First-principles data

crystal & symmetry & system & method & remark & result \\
\hline
ordered Hf₀.₅Zr₀.₅O₂ & No. 7 & nearest-neighbor C_O–Ga_Hf pair, polar orthorhombic phase, Hf and Zr in alternate (001) planes, charge 0, spin 1/2, on the O site with 2 Hf and 1 Zr at a mean 2.11 Å, about C1 symmetry, nucleus: Ga with 3 O at 1.83 to 1.97 Å and 1 C at 1.90 Å, part of the defect, 1.9 Å from the atom with the most spin & DD-PBE0 on HSE06 geometries & this charge is never the stable one & e²qQ/h for ⁶⁹Ga -74.4 MHz; N↑ − N↓ in the atom's Voronoi cell 0.011 electrons \\
amorphous silicon oxycarbide with 9% C and no H (modelled as Si42C10O64) & - & reaction Si-C + H2S → Si-SH + H-C of one molecule with one Si-C bond, at one 1.94 Å bond picked for a low transition state, with the attacked Si bonded to 3 O and 1 C, and the leaving C to 4 Si at angles of 106°, 110° and 114° to the bond & r2SCAN+rVV10 & barely checked against measurements; the glass is a bond-switching model; probably about 0.2 eV too low, to judge by coupled cluster on molecules & E(TS) − E(free molecule) − E(empty glass) 1.70 eV; reaction barrier measured from the molecule's most stable state beside the bond 2.21 eV \\